First-principles data

| Formula | Space group | Functional | Hole mass in the heaviest direction [mₑ] | Holes' distance to the next band at their edge [eV] | Holes' least distance to the next band, among the states near their edge [eV] | Distance from the holes' edge to the other spin's [eV] |
|---|---|---|---|---|---|---|
| MgZn$_{2}$S$_{3}$ (magnesium zinc sulfide) | Cmc2$_{1}$, orthorhombic | r2SCAN+rVV10 | 1.46 | 0.01 | 0.00 | 0.00 |
| Ruddlesden-Popper barium orthostannate | - | r2SCAN | 2.66 | 0.73 | 0.15 | 0.00 |